First-principles data

Crystal & Space group & Case & Method & Remark & Result \\
\hline
cubic Ge & Fd-3m & Ge PKA, 144-atom simulation box at 0 K, one trajectory at recoil energy 14.3 eV, 4 bonded Ge neighbours, knock-on along [-1 -0.32 -0.49] at 54° to the direction towards one of them, Ge atom 4.7 Å forward along the recoil axis and 0.6 Å off it & PBEsol on r²SCAN geometries & not checked against measurements & total formation energy of the relaxed residual defects 4.45 eV \\
cubic GaAs & F-43m & As PKA, E$_{recoil}$ = 24.8 eV, single run, T = 0 K, N = 144 atoms, CN = 4 (Ga), PKA direction [-0.08 -1 -0.75], 33° off the PKA→Ga bond vector, impact parameter b = 0.6 Å to As 4.0 Å ahead & PBEsol on r²SCAN geometries & not checked against measurements & total formation energy of the relaxed residual defects 6.86 eV \\
Al$_2$O$_3$ & - & Al PKA, corundum structure, PKA coordinated by 6 O, 190-atom supercell at 0 K, recoil direction [1 -0.12 -0.88 -0.05], 38° from the direction to a bonded neighbor, impact parameter 0.8 Å with the Al atom 2.7 Å ahead, single trajectory, PKA energy 81 eV & r2SCAN & not checked against measurements & total formation energy of the relaxed residual defects 11.68 eV \\
Si3N4 & - & recoiling N atom, β-Si3N4 structure, off the threefold axes, bonded to 3 Si, 182-atom cell at 0 K, kicked along [-0.03 -0.1 0.13 1], 60° from pointing at a bonded neighbour, on a line that passes 0.3 Å from the Si atom 3.4 Å ahead, one trajectory after a recoil of 56.3 eV & r2SCAN & not checked against measurements & total formation energy of the relaxed residual defects 10.77 eV \\
hexagonal AlN & P6$_3$mc & N PKA, WZ, PKA coordinated by 4 Al, 192 atoms, 0 K, [-0.79 -0.21 1 -0.34] recoil, 40° to a PKA→bonded neighbor vector, impact parameter b = 1.2 Å for Al 1.5 Å downrange & r²SCAN molecular dynamics & not checked against measurements & excess energy of the relaxed damaged cell over the undamaged cell following a recoil of 29.7 eV 9.41 eV \\
cubic MgO & Fm-3m & O PKA, 184-atom simulation box at 0 K, one trajectory at recoil energy 35.7 eV, 6 bonded Mg neighbours, knock-on along [-0.38 0.53 1] at 33° to the direction towards one of them, Mg atom 1.8 Å forward along the recoil axis and 1.1 Å off it & RPBE on r²SCAN geometries & not checked against measurements & total formation energy of the relaxed residual defects 9.80 eV \\
HfO$_2$ & - & O PKA, baddeleyite structure, monoclinic angle β = 99°, a < b < c, 0 K, cell size 192 atoms, knock-on atom 4-coordinated by hafnium, initial momentum tilted about 3° from [010] and 48° from one of its outward bond vectors, recoil axis offset 0.4 Å from the oxygen atom 2.7 Å ahead & r²SCAN molecular dynamics & not checked against measurements & excess energy of the relaxed damaged cell over the undamaged cell following a recoil of 24.8 eV 4.92 eV \\
cubic C & Fd-3m & C PKA, 4 C nearest neighbours, 184-atom supercell at 0 K, initial velocity ~3° from [100] and 52° from the vector to one of those neighbours, aimed to miss the C atom 3.5 Å ahead by 0.2 Å & r²SCAN molecular dynamics & not checked against measurements; run without spin, though a magnetic state lies lower & excess energy of the relaxed damaged cell over the undamaged cell following a recoil of 32.6 eV 18.74 eV \\
SiO$_2$ & - & O PKA, α-quartz prototype, PKA CN = 2 (Si), N = 180 atoms, T = 0 K, v$_0$ along [-0.78 1 -0.22 -0.16], 89° to a PKA→neighbor bond, impact parameter b = 0.8 Å for O 3.5 Å downrange & r²SCAN molecular dynamics & not checked against measurements & excess energy of the relaxed damaged cell over the undamaged cell following a recoil of 13.1 eV 7.59 eV; excess energy of the relaxed damaged cell over the undamaged cell following a recoil of 14.3 eV 7.60 eV \\
SiC & P63mc & recoiling C atom, 4H polytype, on one of the polytype's inequivalent sites, bonded to 4 Si, 192-atom cell at 0 K, kicked along [-0.03 -0.97 1 0.8], 57° from pointing at a bonded neighbour, on a line that passes 1.6 Å from the Si atom 4.1 Å ahead, one trajectory after a recoil of 22.6 eV & r2SCAN & not checked against measurements & total formation energy of the relaxed residual defects 11.73 eV \\
cubic SiGe & F-43m & Si PKA, PKA bonded to 4 Ge, 144-atom supercell, T = 0 K, recoil about 3° off [100] and 53° from the direction to a bonded neighbor, impact parameter 1.8 Å with the Ge atom 4.2 Å ahead, single trajectory at a PKA energy of 18.8 eV & r2SCAN & not checked against measurements & total formation energy of the relaxed residual defects 7.78 eV \\
Si$_2$N$_2$O & - & O PKA, sinoite-type, a > b > c, coordinated by 2 Si, 200-atom cell, T = 0 K, initial velocity along [0.34 -0.12 -1], 70° from a bond vector toward a neighbor, aimed to miss the N atom 3.4 Å ahead by 0.9 Å, one run at a recoil energy of 10.9 eV & RPBE on r²SCAN geometries & not checked against measurements & total formation energy of the relaxed residual defects 6.38 eV \\